First-principles data

* the gas-phase dissociative ionization e⁻ + BMe2(OiPr) → BMe(OiPr)⁺ + CH3 + 2 e⁻: r2SCAN-D4//ωB97X-D3(BJ) (remark: not checked against measurements) thermochemical threshold energy at 0 K 9.57 eV
* gas-phase dissociative electron attachment e⁻ + SiCl3(NHtBu) → SiCl3⁻ + NHtBu: ωB97M-V//ωB97X-D3(BJ) (remark: not checked against measurements) thermochemical threshold energy at 0 K 1.53 eV
* the gas-phase dissociative ionization e⁻ + Co(NMe2) → Co⁺ + NMe2 + 2 e⁻: r2SCAN-D4//ωB97X-D3(BJ) (remark: not checked against measurements; a ground state's spin is unsure) thermochemical threshold energy at 0 K 10.26 eV
* reaction C2F5Br(g) + e⁻ → CF2Br⁺(g) + CF3⁻(g) + e⁻, parent molecule: bromopentafluoroethane: B2GP-PLYP-D3(BJ)//ωB97X-D3(BJ) (remark: not checked against measurements) thermochemical threshold energy at 0 K 10.50 eV